Computed values

Within r2SCAN on HSE06 geometries, the point defect Rh_{Ga} in GaN (charge +1, spin 1/2, about C1 symmetry, nucleus: Ga with 4 N at 1.93 to 1.99 Å, 3.24 Å from the atom with the most spin) (remark: the isotropic part lacks core polarization; in a test radical the isotropic part was over 25% off the all-electron value) is found to have an isotropic hf interaction constant a of ⁶⁹Ga of 34.3 MHz and an axial hyperfine coupling constant b of ⁶⁹Ga (with A∥ = a + 2b) of 2.21 MHz.